Calculated properties

We ran r2SCAN on cubic LiV3Os4 [Im-3m, #229] and found that its volume per atom is 13 Å³/atom.
When EuHfSbO6 [P312] is calculated with PBEsol, the f-electron excitation energy to the unoccupied bands in the Hubbard-I approximation is 8.2 eV.
We ran HSE06 on orthorhombic GaAsO3 [Pnma, #62] and found that its theoretical minimum direct energy gap is 3.83 eV.
When orthorhombic PbGa2O4 [Ama2, #40] is calculated with PBE, the calculated density is 6.14 g/cm^3 and the E_coh per atom is 4.60 eV per atom.